Simulation summary

1. Sr2AgMg in P4/mmm: DFT-LDA formation energy -0.15 eV per atom
2. Hf2SnS3Se3 in R3, at the lattice parameters of Hf2TiS3Se3: HSE computed smallest direct gap 1.515 eV
3. SrAl2Ge2O8 in P-3: GGA-PBEsol elastic constant C33 127.4 GPa, elastic constant C44 28.35 GPa, Poisson's ratio (Hill average) 0.325, longitudinal speed of sound in a polycrystal 6.097 km/s, transverse speed of sound in a polycrystal 3.103 km/s, elastic Debye temperature 423.5 K
4. Ba4Zn3HgAs4 in P1: PBE0 computed band gap 1.44 eV